Pb in a dilute Ag–Pb alloy at 500 °C and −1.5 GPa / PBEsol energies in the five-frequency model (remark: positive pressure is hydrostatic tension) / activation energy of diffusion of the solute: 1.68 eV